Simulation summary

Crystal; Space group; System; Functional; Result
monoclinic PtRh6; C2/m; -; MS1; electronic density of states near the Fermi level (within about 0.2 eV) 1.217 states/eV per atom
tetragonal PbAu2Sb; P4/mmm; -; rMS-RPBEl; calculated E_gap 0.00 eV
Hg3STe2; P3m1; -; GGA-PBEsol; wavenumber of the lowest-lying optical phonon at the Brillouin zone centre (negative if imaginary) 14.68 cm^-1
trigonal GaAgSTe; P3m1; -; r2SCAN+D3(BJ); electronic density of states near the Fermi level (within about 0.2 eV) 0.601 states/eV per atom
trigonal PtSnS4; P3m1; -3% (0001) biaxial strain; r2SCAN+rVV10; "hole effective mass (harmonic mean over directions) 1.388 m₀; total energy per atom referenced to zero strain 25.07 meV per atom; mean biaxial stress (tension positive) -6.461 GPa"
cubic Pd5Sr; F-43m; -; PET-OMat-S (machine-learned potential); "arithmetic mean of the Voigt and Reuss shear moduli 30.33 GPa; E_VRH 82.91 GPa; elastic stiffness constant C11 143.5 GPa; elastic stiffness constant C12 84.14 GPa; elastic stiffness constant C44 30.77 GPa; Poisson's ratio (Hill) 0.367"
tetragonal InMnNb2; P4/mmm; -1.5% (001) biaxial strain; r²SCAN; "electronic density of states near the Fermi level (within about 0.2 eV) 0.672 states/eV per atom; avg. Fermi velocity v_F 3.973 10⁵ m/s; total energy per atom referenced to zero strain 8.738 meV per atom; mean biaxial stress (tension positive) -5.522 GPa"
CdHfO3; R3c; R3 order with 100% unlike pairs; HSE06; "density 8.878 g/cc; average distance from each atom to its closest neighbor 2.084 Å"